Simulation summary

Crystal & Case & Functional & Remark & ΔE_seg (reference: solute at its most stable site in bulk Mo, negative = favourable) [eV] \\
\hline
interstitial C at the Σ23 (5 1̄4 3)/(5̄ 1̄3 6) asymmetric GB of bcc Mo, θ = 40.5° & site ranked 8 of 82 by stability with a machine-learned interatomic potential (1 = most stable), 0.66 solute atoms/nm² & r2SCAN meta-GGA & not checked against measurements & -1.98 \\